First-principles data

DFT (PBEsol) predicts that NdCoGe₂ in Cmcm has a spin polarization around the Fermi energy of 67.04 % and a largest on-site spin moment of 3.175 Bohr magnetons. HSE06 hybrid DFT gives SrCaPd2Ga4Si2 in C2 a calculated band gap of 0.00 eV. r2SCAN meta-GGA gives Rh on the Co site in Mg₂Co₃Ga in R3̄m (1 of 12 replaced) a density of states within about 0.4 eV of the Fermi energy of 0.448 states/eV per atom, a spin polarization around the Fermi energy of -28.64 %, a net spin magnetisation per cell of 16.61 Bohr magnetons and a largest on-site spin moment of 1.691 Bohr magnetons. HSE06 hybrid DFT gives the (100) surface of Mn5Al in Cmmm (3.9 Å film) a net magnetization of 3.17 μB/atom.